PW6B95-D3(BJ)//ωB97X-D3(BJ) run on the gas-phase insertion TiCl4 + SiCl2 → Ti(SiCl3)Cl3 (remark: the same calculation in ωB97M-V missed its lab check on transition metals' reaction enthalpies) finished: enthalpy of reaction at 298 K = -78.0 kJ mol⁻¹